Simulation summary

compound, space group, system, experiment, functional, remark, result
HfTiSi2, P21/m, "(010) surface, 7.4 Å film", -, WC, -, "near-Fermi-level density of states (DOS, window half-width ≈ 0.2 eV) 0.609 states/eV per atom"
chalcopyrite silver gallium selenide(110), -, film 6.3 angstroms in thickness, -, HSE06@PBE, -, electron affinity χ 4.18 eV
silver diphosphide(001), P2_1/c, film 14.5 angstroms in thickness, -, DFT (PBE), -, ⟨d_NN⟩ 2.285 Å; slab thickness d between the centres of the outermost atoms 13.34 Å; minimum nearest-neighbour distance 2.102 Å
ilmenite nickel titanate(10-11), -, film 8.4 angstroms in thickness, -, rigid-ion Morse (force field), -, surface energy σ 1.77 J m-2
Ga3AlO6, Cm, "neutral O vacancy (site 2 of 6), 30-atom cell, from the pure elements", -, DFT (PBEsol), -, defect formation enthalpy ΔH_f 4.23 eV
Co4NiAl5, P4/m, "neutral V_Al defect (8-fold site), cell size N_atoms = 30", -, DFT (PBE), -, "near-Fermi-level density of states (DOS, window half-width ≈ 0.4 eV) 0.507 states/eV per atom; spin polarisation of the electronic states near the Fermi level 0.56 %; total magnetization of the cell 0.106 Bohr magnetons; maximum local spin moment 0.026 Bohr magnetons"
ZrTi2N3, Immm, "(010) surface, 6.6 Å film", -, DFT (PBE), -, work function 2.69 eV
ordered Ta0.125Nb0.875N, Fmm2, "neutral V_Nb defect (site 1 of 4), cell size N_atoms = 32", -, DFT (r2SCAN), -, "near-Fermi-level density of states (DOS, window half-width ≈ 0.4 eV) 0.194 states/eV per atom"
germanium, -, "P_Ge defect, x_P = 1.85%", -, DFT (PBE), -, "unit-cell parameter a 5.768 Å; doped-site bond distance d_avg, averaged over the 4 nearest neighbours 2.472 Å; change in average atomic volume 0.387 %"
thenardite (sodium sulfate), Fddd, -, "a = 5.86 Å (oF56, on the paper's own axes)", DFT (r2SCAN), -, unit-cell parameter a 5.832 Å; length of lattice vector b 9.693 Å; lattice constant c 12.23 Å
LiCoAs, P4/nmm, -, -, WC, doubtful, "near-Fermi-level density of states (DOS, window half-width ≈ 0.4 eV) 0.619 states/eV per atom"
SnMoS4, P-6m2, "Bi_Sn defect, 1 in every 4 substituted", -, DFT (LDA), -, substitutional energy 1.52 eV